DFT results

Compound; Symmetry; Case; Theory; Result
Ta3NbP4; Cm; -; GGA-PBEsol; calculated band gap 0.00 eV
Ca8PtIn2; C2/m; -; SevenNet-0 (machine-learned potential); formation energy -0.42 eV atom⁻¹
Zr2MoGe2; P4/mbm; -; r²SCAN; near-Fermi-level density of states (DOS, window half-width ≈ 0.4 eV) 0.347 states/eV per atom
ordered MgGe0.5Si0.5N2; Pmn21; Bi atom occupying a Si lattice site, 1 in 4; LDA; "cell spin magnetic moment 0.969 Bohr magnetons; maximum atom-resolved spin moment 0.276 Bohr magnetons"